{"compound": "TiNi2Ga contact on 4H-SiC(000-1)", "method": "r2SCAN meta-GGA", "interface energy [J/m^2]": 1.78}
{"compound": "ZrC on InGaAs2(001)", "method": "r2SCAN meta-GGA", "interface energy [J/m^2]": 0.28}
{"compound": "Cr contact on InGaP2(110)", "method": "r2SCAN meta-GGA", "interface energy [J/m^2]": 1.29}
{"compound": "Y2Au contact on O-terminated diamond(100)", "method": "r2SCAN meta-GGA", "interface energy [J/m^2]": -5.36}
{"compound": "TiNi3 contact on Si(100)", "method": "r2SCAN meta-GGA", "interface energy [J/m^2]": 0.29}
{"compound": "LaRu2 contact on GaAs(100)", "method": "r2SCAN meta-GGA", "interface energy [J/m^2]": -1.83}
{"compound": "V2AlC contact on ZnSe(001)", "method": "r2SCAN meta-GGA", "interface energy [J/m^2]": 0.49}
{"compound": "α-FeSi2 contact on β-Ga2O3(100)", "method": "r2SCAN meta-GGA", "interface energy [J/m^2]": -0.11}
{"compound": "Ru2P contact on Si(111)", "method": "r2SCAN meta-GGA", "interface energy [J/m^2]": -0.08}
{"compound": "Ti3SiC2 contact on SiGe(100)", "method": "r2SCAN meta-GGA", "interface energy [J/m^2]": 1.18}
{"compound": "PdPb2 on SiGe(001)", "method": "r2SCAN meta-GGA", "interface energy [J/m^2]": 0.54}
{"compound": "Hf2Ga contact on Ge(100)", "method": "r2SCAN meta-GGA", "interface energy [J/m^2]": 0.17}
{"compound": "WGe2 on GaN(000-1)", "method": "r2SCAN meta-GGA", "interface energy [J/m^2]": 1.67}
{"compound": "TiC contact on InP(110)", "method": "r2SCAN meta-GGA", "interface energy [J/m^2]": 0.57}
{"compound": "Be contact on InGaAs2(110)", "method": "r2SCAN meta-GGA", "interface energy [J/m^2]": 1.65}
{"compound": "VPt3 contact on 4H-SiC(000-1)", "method": "r2SCAN meta-GGA", "interface energy [J/m^2]": 0.62}